First-principles data

DFT (PBEsol) run on WRh₃ in P6₃/mmc, tungsten-site gallium, 8.33% Ga substitution finished: density of states within about 0.4 eV of the Fermi level = 0.677 states/eV per atom
DFT (r2SCAN) run on MgLa₂Ir₃Ge₄ in P-4m2, magnesium-site cadmium, 1 of 4 replaced finished: substitution energy = 0.59 eV
DFT (r2SCAN) run on ZrPd₂Au(1 0 0) surface in I4/mmm, 8.1 Å thick film finished: density of states within about 0.2 eV of the Fermi level = 0.807 states/eV per atom
PET-OMat-S (machine-learned potential) run on Sr₂Ba₃CaN₂Sb₂ in Fmmm finished: volume = 30.6 Å³ per atom
DFT (r2SCAN) run on MgSc₆Ir₅ in Immm finished: lattice constant a = 4.605 Å, lattice constant b = 6.439 Å, lattice constant c = 13.87 Å, density = 10.14 g/cm³, mean distance to the nearest neighbour = 2.787 Å, shortest distance between two atoms = 2.770 Å
hybrid DFT (HSE06) run on MgMnF₄(0 0 1) surface in C2/c, 5.5 Å thick film finished: ionization potential = 7.32 eV
hybrid DFT (HSE06) run on Ga3Al4As7 in Imm2 finished: calculated widest gap near the Fermi level = 2.069 eV, calculated gap between filled and empty levels = 2.069 eV
HSE06+D3(BJ) run on Hf₄ZrSe₈Te₂ in P3m1, neutral missing selenium atom (site 5 of 8), supercell size: 45 atoms, reference: pure elements (remark: doubtful: it includes the strain energy of another functional's geometry) finished: formation energy = 3.98 eV
r2SCAN+rVV10 run on Zr4NiBi2 in I4/mcm, (101) surface, 4.6 Å film finished: work function = 3.88 eV
r2SCAN+rVV10 run on LaCuS₂(11-20) surface in P3m1, 12.1 Å thick film finished: ionization potential = 4.09 eV
DFT (PBEsol) run on K₃H₂F(1 0 0) surface in Immm, 3.9 Å thick film finished: surface energy = 0.23 J/m²
hybrid DFT (HSE06) run on Ti₅MoC₄Si₂ in P3m1, neutral titanium on the molybdenum site, 48-site supercell finished: density of states within about 0.4 eV of the Fermi level = 0.249 states/eV per atom